Na₂Ti₃Cl₈ (sodium titanium chloride) (C2/m) by r2SCAN+U → computed band-gap energy 2.08 eV
Zr4Al11Ge (Pmmm) by r²SCAN → absorptive part ε_2 of the interband dielectric function averaged from 800 to 2500 nm 26
K₂LiUSe₄ (potassium lithium uranium selenide) (P2/m) by r2SCAN+rVV10 → m_h at 3° to [100] 2.4 m0, hole effective mass at 3 degrees from the direction perpendicular to the ab plane 4.5 m0, b-axis hole mass m_h,b 5.1 m0
Sr2Au3Zn5 (P-4m2) by r²SCAN → imaginary part of the dielectric constant due to interband transitions at 0.5 eV 85, imaginary part of the dielectric constant due to interband transitions at 0.75 eV 50, imaginary part of the dielectric constant due to interband transitions at 1 eV 40, imaginary part of the dielectric constant due to interband transitions at 1.25 eV 32, imaginary part of the dielectric constant due to interband transitions at 1.5 eV 20, imaginary part of the dielectric constant due to interband transitions at 2 eV 15
Ba₆Ca₂RuIr₃O₁₈ (Cm) by r²SCAN → Bader partial charge averaged over Ba sites 1.62 e, Bader partial charge averaged over Ca sites 1.56 e, Bader partial charge averaged over Ru sites 2.04 e, Bader partial charge averaged over Ir sites 1.94 e, Bader partial charge averaged over O sites -1.15 e
K₇LiSi₈ (potassium lithium silicide) (Pa-3) by r²SCAN → density of states effective mass for electrons 5.0 m0, effective conduction band density of states (300 K) 2.8e+20 cm^-3, energy separation between the two lowest conduction bands 0.00 eV, m_h* 6.4 m0, m*_DOS,h 9.3 m0, VB effective density of states at room temperature 7.1e+20 cm^-3
Sr₃Ni₄Ge₄ (strontium nickel germanide) (Immm) by r²SCAN → unscreened intraband plasma energy 3.41 eV, minimum unscreened plasma energy over polarizations 2.08 eV, energy of the lowest plasmon mode 13.62 eV, plasmonic quality factor −ε_1/ε_2 at 633 nm 0.35, solar absorptance of an opaque sample 44 %, daylight transmittance of a 10 nm film 42 %
Ba₅Ga₂Sb (barium gallium antimonide) (I4/mcm) by r²SCAN → number of electrons per f.u. not assigned to any atom 0.10
NdNiC₂ (neodymium nickel carbide) (Amm2) by r²SCAN → hyperbolic bandwidth 0.40 eV, absorptive part ε_2 of the interband dielectric function averaged from 800 to 2500 nm 6.4
MgO (magnesium oxide) (P3m1) by r²SCAN → density of states effective mass for electrons 0.37 m0, effective conduction band density of states (300 K) 5.6e+18 cm^-3, energy separation between the two lowest conduction bands 0.92 eV, m_h* 2.9 m0, m*_DOS,h 4.5 m0, VB effective density of states at room temperature 2.4e+20 cm^-3
Mn2CuSnGe (Pmma) by r²SCAN → largest spin magnetic moment in an atom-centered sphere 3.27 μB, energy of the lowest competing magnetic order relative to the lowest altermagnetic order -88 meV per magnetic atom
Na₂TiGeO₅ (P4/nmm) by r²SCAN → compression modulus 94 GPa
HfNbMo2 (Fm-3m) by r²SCAN → wavelength of the dip in reflectivity 480 nm, reflectivity at the bottom of the spectral dip 48 %
KSrInCl₆ (potassium strontium indium chloride) (P-31c) by r2SCAN+rVV10 → electric field gradient V_zz at K 0.24 ×10²¹ V/m², EFG asymmetry parameter η at the K site 0.00, K quadrupolar coupling constant C_Q (absolute value) 0.351 MHz, maximum potassium nuclear quadrupole resonance (NQR) frequency 0.175 MHz, electric field gradient V_zz at Sr 3.34 ×10²¹ V/m², EFG asymmetry parameter η at the Sr site 0.00
Sc₃HfN₄ (scandium hafnium nitride) (Cmmm) by r²SCAN → compression modulus 230 GPa
intermetallic Y₄Rh (I4₁/amd) by r²SCAN → local magnetic moment on Y 0.06 μB